Q: What does DFT-r2SCAN give for CdGeAs$_{2}$ (Amm2, No. 38) (biaxially strained by -2% in the (001) plane)?
A: The density of electronic states g(E) within roughly 0.4 eV on either side of the Fermi level is 0.247 states/eV per atom.

Q: What does PET-OMat-S (machine-learned potential) give for Sc$_{5}$B$_{2}$N$_{7}$ (R3m, No. 160)?
A: The average volume per atom is 12 Å^3/atom.